[DFT (LDA)] C1 Ge2 Si2 Sn1 in Cm, No. 8, (010)-oriented surface, 5.5 Å film: workfunction = 4.59 eV
[DFT-PBEsol] Ge1 N4 Sn2 in P2_1/m, No. 11, (010)-oriented surface, 6.6 Å film: surface formation energy = 1.64 J m-2
[revTPSS] HfZrO4 in Pc, (010) surface, 15.7 Å film: conduction band minimum below the vacuum level = 3.33 eV
[DFT-PBEsol] ordered ZnS0.75Se0.25 in P3m1, No. 156, neutral Zn monovacancy (site 4 of 4), 32-atom cell, from the pure elements (remark: doubtful: it includes the strain energy of another functional's geometry): defect formation energy = 4.02 eV